First-principles data

LiSbS3 in R3c, Va_S⁰ center, 30-site supercell / PBEsol / mean outward relaxation of the nearest neighbours around the defect: 0.108 Å / largest displacement magnitude among host-lattice atoms: 0.482 Å